Computed values

ordered Mg0.5Hg0.5Te (space group I-42d, No. 122) by HSE => N_v*K* (electrons, HSE06) 0.9, HSE06 electron effective mass along the lightest direction 0.13 m_e, HSE06 electron effective mass along the heaviest direction 0.13 m_e, minimum vertical separation between the two lowest conduction bands near the CBM (HSE06) 1.23 eV, assured electron complexity factor (HSE06) 0.9, assured m*_DOS,e (HSE06) 0.12 m_e